DFT results

GGA-PBEsol run on AcBr2I in Cmcm, (110) surface, 8.9 Å film finished: specific surface energy = 0.35 J m⁻²
GGA-PBEsol run on Co₂NiAl₃ in P4/mmm, (110) slab, film thickness 8.0 Å finished: specific surface energy = 2.17 J m⁻²
MACE-MPA-0 (machine-learned potential) run on Sc₅CO₅ in C2/m, (100) slab, film thickness 4.7 Å finished: specific surface energy = 2.40 J m⁻²
HSE12s run on Sc6SbSe5 in C2/m, (010) surface, 17.4 Å film (remark: doubtful: it includes the strain energy of another functional's geometry) finished: specific surface energy = 0.81 J m⁻²
HSE run on Mg₂PdBi in P4/mmm, (110) slab, film thickness 7.0 Å (remark: doubtful: it includes the strain energy of another functional's geometry) finished: specific surface energy = 0.59 J m⁻²
vdW-DF3-opt1 run on AgCu₆ in Immm, (010) slab, film thickness 8.7 Å (remark: doubtful: it includes the strain energy of another functional's geometry) finished: specific surface energy = 1.71 J m⁻²
HSE run on HfPdSi in P-62m, (10-10) slab, film thickness 18.9 Å (remark: doubtful: it includes the strain energy of another functional's geometry) finished: specific surface energy = 2.04 J m⁻²
HISS run on RbAu₂PSe₄ in I222, (010) slab, film thickness 12.0 Å (remark: doubtful: it includes the strain energy of another functional's geometry) finished: specific surface energy = 0.08 J m⁻²
PET-MAD-S 1.6 (machine-learned potential) run on BaMoO₄ in P2₁/m, (100) slab, film thickness 13.8 Å finished: specific surface energy = 0.41 J m⁻²
r²SCAN run on CsNa₂H₂F in Immm, (010) slab, film thickness 4.6 Å finished: specific surface energy = 0.23 J m⁻²
LDA run on Ba₂Zr₃O₈ in C2/m, (110) slab, film thickness 17.2 Å (remark: doubtful: it includes the strain energy of another functional's geometry) finished: specific surface energy = 0.98 J m⁻²
r²SCAN run on LaPbO₂Cl in P2₁/m, (010) slab, film thickness 8.2 Å finished: specific surface energy = 0.58 J m⁻²
GAM run on BaMg₂S₃ in Immm, (010) slab, film thickness 5.2 Å (remark: doubtful: it includes the strain energy of another functional's geometry) finished: specific surface energy = 0.31 J m⁻²
MS-PBEl run on TiNb₁₀ in C2/m, (001) slab, film thickness 18.5 Å (remark: doubtful: it includes the strain energy of another functional's geometry) finished: specific surface energy = 2.52 J m⁻²
GGA-PBEsol run on ullmannite NiSbS, (001) slab, film thickness 8.8 Å finished: specific surface energy = 0.62 J m⁻²
GGA-PBEsol run on InAl₂NAs₂ in Cm, (010) slab, film thickness 3.7 Å finished: specific surface energy = 0.54 J m⁻²
optB88-vdW run on Ca₄AuSnN₂ in Amm2, (010) slab, film thickness 8.7 Å (remark: doubtful: it includes the strain energy of another functional's geometry) finished: specific surface energy = 1.20 J m⁻²
r²SCAN run on RhSn₂ in I4/mcm, (101) slab, film thickness 6.4 Å finished: specific surface energy = 0.85 J m⁻²
r²SCAN run on ScPtSn in P6₃mc, (10-10) slab, film thickness 7.8 Å finished: specific surface energy = 1.67 J m⁻²
PET-OMAD-S (machine-learned potential) run on SrRh₂Sn₂ in I4/mmm, (100) slab, film thickness 4.4 Å finished: specific surface energy = 1.03 J m⁻²
r²SCAN run on ZrNH in F-43m, (110) slab, film thickness 7.0 Å finished: specific surface energy = 1.40 J m⁻²
r2SCAN+SOC run on Pd₃Au₃Cu₂ in Immm, (100) slab, film thickness 5.9 Å (remark: doubtful: it includes the strain energy of another functional's geometry) finished: specific surface energy = 1.61 J m⁻²
HSEsol run on HfNi2B2 in I4/mmm, (100) surface, 5.1 Å film (remark: doubtful: it includes the strain energy of another functional's geometry) finished: specific surface energy = 3.43 J m⁻²
MS-B86bl run on Ti₃Pd₄In₂ in P-3m1, (10-10) slab, film thickness 7.7 Å (remark: doubtful: it includes the strain energy of another functional's geometry) finished: specific surface energy = 1.50 J m⁻²